With rev-vdW-DF2, we obtain for a bilayer of α-In2Se3 (fourfold side down) on α-In2Se3 (fourfold side up) midway between AcBbA BcCaB and AcBbA CaAbC stacking (biaxially strained by -1%, stacking written from the bottom layer up, anion sites capitalized) (remark: not checked against measurements; a layer's own planes slip at some shifts, so it may keep its form only by symmetry; sensitive to the choice of valence shells) a bilayer energy minus that of the AcBbA BcCaB stacking order of 19.03 meV per unit cell and a vertical distance between the nearest atomic planes of adjacent layers of 3.188 Å.